Sc6Co2NiPt3 (I4mm)
functional: PBEsol
volume: 16.1 Å³/atom

CsIrS2 (R-3m)
functional: r2SCAN
volume: 22.4 Å³/atom

TaWTi (Amm2)
functional: r2SCAN+SOC
volume: 16.8 Å³/atom

ScNb₂Mg (P4/mmm)
functional: BEEF-vdW
volume: 19.6 Å³/atom

Ag2MgSnS3Se (Cm)
functional: HSE06
volume: 24.9 Å³/atom

tin disulfide (SnS₂) (Pna2₁)
functional: PBEsol
volume: 27.3 Å³/atom

Ba2VO4 (I4/mmm), +3% biaxial strain in the (100) plane
functional: HSE03
volume: 15.7 Å³/atom

IrSbTe (Pmn2₁)
functional: PBEsol
volume: 22.8 Å³/atom